BEEF-vdW run on Sn4WMoNb10 in I-42m (remark: doubtful: it includes the strain energy of another functional's geometry) finished: energy of mixing from Nb5MoSn2 and Nb5WSn2 in the P-4m2 structure = -0.192 meV/atom